compound, symmetry, observed, method, result
hexagonal CaAl2O4, -, -, r2SCAN, in-plane (ab) hole effective mass 7.0 m_0; hole mass parallel to the c-axis 2.0 m_0
C9H12Cl2CuN4, "P-1, no. 2", -, r2SCAN+rVV10, effective hole mass 19° away from the [1−1−1] direction 7.3 m_0; effective hole mass 11° away from the [11−1] direction 16 m_0; effective hole mass 11° away from the [101] direction 32 m_0
CsAlTiO4, "Imm2, no. 44", -, r2SCAN, effective hole mass parallel to a 5.5 m_0; mh* (∥ b) 17 m_0; hole mass parallel to the c-axis 19 m_0
MgCrP2O7, "C2, no. 5", -, r2SCAN+U, effective hole mass 13° away from the [10−1] direction 7.0 m_0; mh* (∥ b) 17 m_0
beta-WCl6, -, -, r2SCAN+rVV10, in-plane (ab) hole effective mass 2.5 m_0; hole mass parallel to the c-axis 3.0 m_0
Ba3Sc4O9, "R-3, no. 148", -, r2SCAN, in-plane (ab) hole effective mass 1.4 m_0; hole mass parallel to the c-axis 4.5 m_0
Pb3GeSe4, "R3m, no. 160", -, r2SCAN+rVV10, in-plane (ab) hole effective mass 0.36 m_0; hole mass parallel to the c-axis 0.28 m_0
wurtz-kesterite Li2ZnGeSe4, -, -, r2SCAN, mh* (∥ b) 0.51 m_0; hole effective mass perpendicular to the ab plane 1.6 m_0; effective hole mass parallel to a 2.1 m_0
27H-SiC, -, "SiC (4H, P63mc): hole mass 0.66 m_e (in the basal plane), hole mass 1.75 m_e (along c, uppermost valence band, optically detected cyclotron resonance)", r2SCAN, in-plane (ab) hole effective mass 1.3 m_0; hole mass parallel to the c-axis 7.4 m_0
Sr2MnSnCl8, "P2/m, no. 10", -, r2SCAN+U+rVV10, effective hole mass 2° away from the [101] direction 1.0 m_0; mh* (∥ b) 1.1 m_0; effective hole mass 4° away from the [10−1] direction 7.2 m_0
SrMg2Bi2, "I4/mmm, no. 139", -, r2SCAN+rVV10, in-plane (ab) hole effective mass 1.1 m_0; hole mass parallel to the c-axis 0.11 m_0
Tl2Co3F8, "C2/m, no. 12", -, r2SCAN+U+rVV10, effective hole mass along a direction 5° from the a axis 2.0 m_0; mh* (∥ b) 5.9 m_0; mh* (5° from c*) 6.2 m_0